{"compound": "ScMnNS", "space_group": "P4/mmm", "method": "PET-OMat-S (machine-learned potential)", "bulk modulus K [GPa]": 100}
{"compound": "InSeF", "space_group": "C2/m", "method": "r2SCAN+D3(BJ)", "bulk modulus K [GPa]": 30}
{"compound": "In4AlP3Sb2", "space_group": "Imm2", "method": "MACE-MPA-0 (machine-learned potential)", "bulk modulus K [GPa]": 58}
{"compound": "Hf2FeIr", "space_group": "P4/mmm", "method": "MACE-MPA-0 (machine-learned potential)", "bulk modulus K [GPa]": 155}